Formula; Symmetry; System; measured; Method; Remark; Result
purple plague (AuAl2); -; -; -; rMS-RPBEl; -; electronic density of states near the Fermi level (within about 0.4 eV) 0.332 states/eV per atom
TiCuZnSn; Pmmm; -; -; HSE06; -; theoretical energy band gap 0.00 eV
TaAl; P63/mmc; -; TaAl (phase not stated): band gap 0 eV (metallic, no gap); WC; -; theoretical energy band gap 0.00 eV
Pb3Sn3Se2Te4; C2/m; -; -; r2SCAN0; -; theoretical minimum direct band gap 1.120 eV
YRhH6; R-3m; -; -; PET-OMAD-S (machine-learned potential); without LO-TO splitting; highest Γ-point phonon frequency 2045 1/cm
LiAgInCl3; Imm2; -; -; HSEsol; -; theoretical energy band gap 3.37 eV
ilmenite-type MgTiO3; -; -; band gap 3.7 eV (298 K); TPSS; -; theoretical minimum direct band gap 3.709 eV
PdPtH6; R-3; -1.6% biaxial strain in the (10-10) plane; -; HSE06; -; average volume per atom 8.5 Å³ per atom
YCd2BiO6; R3; -; -; HISS; -; average volume per atom 13.6 Å³ per atom
Ti2ZrS4Se2; P3m1; (0001) biaxial strain, ε = -1%; -; r²SCAN; -; electronic density of states near the Fermi level (within about 0.2 eV) 0.126 states/eV per atom
AgHg2BTe4; I-4; -; -; r²SCAN; -; frequency of the lowest Γ-point optical mode (negative values denote imaginary frequencies) 17.85 1/cm
ordered AlP0.5As0.5; P-4m2; at 2 GPa; -; AM05; -; average volume per atom 21.1 Å³ per atom
Mg3BN3; P4/mmm; -; -; r²SCAN; -; theoretical minimum direct band gap 0.841 eV
Al3P2Sb; I-4m2; -1% uniaxial strain along [001]; -; SCAN0; -; theoretical minimum direct band gap 2.702 eV
Hf2Ti2CN3; P-3m1; -; -; SevenNet-0 (machine-learned potential); without LO-TO splitting; highest Γ-point phonon frequency 650 1/cm
InAuNiSn; P3m1; (11-20) biaxial strain, ε = +0.75%; -; PET-OMat-S (machine-learned potential); -; average volume per atom 20.3 Å³ per atom
TiTaPtAl3; Amm2; -; -; WC; -; electronic density of states near the Fermi level (within about 0.2 eV) 0.465 states/eV per atom
Cd2BaP2; I4/mmm; -; -; PBEsol; -; formation energy per atom -0.54 eV atom⁻¹
CdAg2SnTe4; I-42m; keeping the CuAg2SnTe4 lattice; -; MACE-MPA-0 (machine-learned potential); without LO-TO splitting; highest Γ-point phonon frequency 188 1/cm
TaMoSi4C6; P3m1; -; -; LAK; doubtful: it includes the strain energy of another functional's geometry; formation energy per atom 0.03 eV atom⁻¹
NbMoCN; R3m; keeping the NbZrCN lattice; -; PBEsol; -; "electronic density of states near the Fermi level (within about 0.2 eV) 0.429 states/eV per atom; average electron speed at the Fermi level 4.766 10⁵ m/s"
In6PSb5; C222; -; -; PET-MAD-S 1.6+D3(BJ) (machine-learned potential); -; average volume per atom 32.7 Å³ per atom
ordered ZnS0.75Te0.25; R3m; -4.5% [0001] uniaxial strain, lateral dimensions fixed; -; HSE06; without LO-TO splitting; highest Γ-point phonon frequency 357 1/cm
CaH2; Fm-3m; -; CaH2 (Pnma): formation enthalpy -181.5 kJ/mol, or -0.627 eV/atom (single crystal, 298 K); SCAN+rVV10; -; formation energy per atom -0.66 eV atom⁻¹
Zn2Sn3O8; C2/m; -; -; HSE06; -; average volume per atom 12.4 Å³ per atom
PbCd2SeTe2; Cm; -; -; PBEsol; -; "frequency of the lowest Γ-point optical mode (negative values denote imaginary frequencies) 20.71 1/cm; average ε∞ 8.672; directionally averaged long-wavelength refractive index 2.945"
InGaO3 II; -; (11-20) biaxial strain, ε = -0.8%; -; PET-OMat-S (machine-learned potential); -; "energy relative to the unstrained structure 1.166 meV atom⁻¹; mean in-plane stress (negative in compression) -1.962 GPa"
Ti6Zn2C; P4/mmm; -; -; LDA; doubtful: it includes the strain energy of another functional's geometry; formation energy per atom -0.35 eV atom⁻¹
HfTi2GeC4; P3m1; -; -; SevenNet-0 (machine-learned potential); doubtful: it relaxed to a cell whose proportions differ from the given one's by over 8%; average volume per atom 13.3 Å³ per atom
Cd4S3O; P-43m; -; -; PET-OMat-S (machine-learned potential); -; "shear sound speed (polycrystalline) 1.859 km s⁻¹; Debye temperature ΘD from the average sound velocity 217.6 K"
ordered Ba0.5Sr0.5In2S2Se2; C222; at 4 GPa; -; LDA; -; average volume per atom 24.7 Å³ per atom
InB3N4; P-4m2; -; -; PBEsol; doubtful; hole effective mass mh* harmonically averaged over directions 0.726 mₑ